First-principles data

formula & space group & case & theory & result \\
\hline
UPd5Al2 & I4/mmm & +1.5% biaxial strain in the (110) plane & GGA-PBEsol & density of states within about 0.2 eV of the Fermi level 1.148 states/eV per atom; spin polarisation near the Fermi level 78.84 %; energy relative to the unstrained cell 4.656 meV/atom; mean in-plane stress, positive in tension 3.241 GPa \\
BaGaPd2 & Pmmn, No. 59 & - & r²SCAN & density of states within about 0.2 eV of the Fermi level 0.343 states/eV per atom \\
hexagonal tantalum heminitride & P-31m, No. 162 & +2.4% uniaxial deformation along [1-100], cell otherwise fixed & r2SCAN+SOC & density of states within about 0.2 eV of the Fermi level 0.345 states/eV per atom; energy relative to the unstrained cell 11.07 meV/atom; uniaxial stress, positive in tension 10.94 GPa \\
NbS2Se4Sn2 & P3m1, No. 156 & - & r2SCAN+D3(BJ) & density of states within about 0.2 eV of the Fermi level 0.543 states/eV per atom \\